formula & symmetry & system & method & cohesive energy [eV per atom] & measured \\
\hline
rock-salt BaS & Fm-3m & on the r2SCAN+rVV10 structure & diffusion Monte Carlo & 4.87 & cohesive energy = 918 kJ/mol (heats of formation) \\
vacancy-ordered double perovskite Rb₂SnBr₆ & - & - & r²SCAN+rVV10 & 2.96 & - \\
karrooite (MgTi₂O₅) & Cmcm, No. 63 & at the r2SCAN geometry & diffusion Monte Carlo & 6.22 & - \\
SrIn2As2 & P63/mmc & - & r²SCAN+rVV10 & 3.47 & - \\